First-principles data

- Rb2ThBr4F2 (space group No. 12): r²SCAN+rVV10 first-neighbor distance r(Th–F) 2.14 Å, first-neighbor distance r(Rb–F) 2.86 Å, first-neighbor distance r(Th–Br) 2.89 Å
- Mg3Cu4P4 (space group No. 71): r2SCAN 450 nm reflectance 45 %, 550 nm reflectance 43 %, 633 nm reflectance 37 %, 650 nm reflectance 36 %
- BaAu3Ga4 (space group No. 123): r2SCAN mean Bader basin volume V_Bader of Ba 25.7 Å3, mean Bader basin volume V_Bader of Au 26.4 Å3, mean Bader basin volume V_Bader of Ga 16.8 Å3
- Sr4Ga(CN2)N3 (space group No. 14): r2SCAN E(VB) − E(VB−1) 0.00 eV